Be on Ga's site at the Ga core of the Lomer edge dislocation in GaAs (F-43m) (Burgers vector 1/2⟨110⟩, line along ⟨110⟩, glide plane (001), core structure: 5/7 ring, one defect per 16.0 Å of line) was studied in r2SCAN (remark: the crystal between the cell's cores is strongly sheared), where its nearest-neighbor distance of Be at the dislocation core, charge state -1 equals 2.21 Å, its Löwdin charge on Be at the dislocation core in charge state -1 equals 1.36 e, its lowest-energy site to core center distance (q = -1) equals 9.2 Å and its excess Voronoi cell volume in the defect-free core at its preferred segregation site (charge state -1) equals 1.5 %.